{"compound": "Na3CrF6", "space_group": "P-31c, No. 163", "method": "DFT-PBEsol", "calculated band gap [eV]": 2.45}
{"compound": "La10Ag8ZnAu", "space_group": "I4/mmm, No. 139", "method": "DFT-PBEsol", "calculated band gap [eV]": 0.00}